Nb2W8Mo in C2/m / r2SCAN / formation energy -0.04 eV/atom
ScPd4Zn3 in R-3m / r2SCAN / formation energy -0.69 eV/atom
Y4AgSe2S in P2/m / r2SCAN / formation energy -1.61 eV/atom
LaBi2O4Br in P4/mmm / r2SCAN / formation energy -2.12 eV/atom
Mn2P2S7 in C2 / r2SCAN / formation energy -0.55 eV/atom
Sr3SeO6 in P2_1/c / r2SCAN / formation energy -2.29 eV/atom
Na2Ba6Si4O15 in P2_1/c / r2SCAN / formation energy -3.11 eV/atom
Yb8Si11 in Imm2 / r2SCAN / formation energy -0.65 eV/atom
C30H22Fe2N4O4 in P-1 / r2SCAN+rVV10 / formation energy -0.05 eV/atom
Pt5Cu3 in R-3m / r2SCAN / formation energy -0.16 eV/atom
Zr6MnAl2 in P-62m / r2SCAN / formation energy -0.24 eV/atom
PtB in P-1 / r2SCAN / formation energy -0.15 eV/atom
Ba2CoMoO6 in Fm-3m / r2SCAN+U / formation energy -2.50 eV/atom
Ca2Cu2SbAs in P-6m2 / r2SCAN / formation energy -0.84 eV/atom
RbBeGaBr4 in P2_1/m / r2SCAN+rVV10 / formation energy -1.24 eV/atom
ZnIn2SnP4 in I-42m / r2SCAN / formation energy -0.32 eV/atom
Ac4NiGa3O12 in I4/mmm / r2SCAN+U / formation energy -2.89 eV/atom
NbClF8 in Pcca / r2SCAN+rVV10 / formation energy -2.31 eV/atom
Sc2Zn in Pnma / r2SCAN / formation energy -0.29 eV/atom
PtTi4S8 in C2/m / r2SCAN / formation energy -1.37 eV/atom
Mn2Au8Ga in C2/m / r2SCAN / formation energy -0.17 eV/atom
LiTl2GeCl5 in Cmc2_1 / r2SCAN+rVV10 / formation energy -1.31 eV/atom
ScAu2Sn in Fm-3m / r2SCAN / formation energy -0.57 eV/atom
Rb6Ge2O7 in P21/c / r2SCAN / formation energy -1.84 eV/atom
SrNb6Sn6 in P6/mmm / r2SCAN / formation energy -0.26 eV/atom
AuSn2 in R-3m / r2SCAN / formation energy -0.04 eV/atom; vs lab value: AuSn2 (ε, Pbca): formation enthalpy -42.43 kJ/mol (273 K)
C24H32CuN8O4S2 in P-1 / r2SCAN+rVV10 / formation energy -0.18 eV/atom
Rb3SrHg2Cl9 in P-3m1 / r2SCAN+rVV10 / formation energy -1.81 eV/atom
La2MoO6 in C2/c / r2SCAN / formation energy -3.18 eV/atom
LaNb2N4 in Cmcm / r2SCAN / formation energy -1.37 eV/atom
TaRhGe in Pnma / r2SCAN / formation energy -0.59 eV/atom
KCuHF6 in P1 / r2SCAN / formation energy -1.81 eV/atom